First-principles data

At the SevenNet-0 (machine-learned potential) level, Cd2MgO4Zn (space group Pmmm) shows a largest normal-mode wavenumber at the simulation cell's Brillouin-zone center of 498.2 cm^-1. At the PET-OMAD-S+D3(BJ) (machine-learned potential) level, Cd4HgTeSSe3 (space group Pm) shows a largest normal-mode wavenumber at the simulation cell's Brillouin-zone center of 285.6 cm^-1 and an enthalpy of mixing ΔH_mix from the R3m end members Cd4HgS2Se3 and Cd4HgTe2Se3 of -1.300 meV per atom. At the PET-OMAD-S (machine-learned potential) level, Cr2KO8RbSr (space group R3m) shows a largest normal-mode wavenumber at the simulation cell's Brillouin-zone center of 954.8 cm^-1. According to PET-MAD-S 1.6 (machine-learned potential), Pb3SSe5Sn2 (space group C2/m) has a largest normal-mode wavenumber at the simulation cell's Brillouin-zone center of 199.8 cm^-1.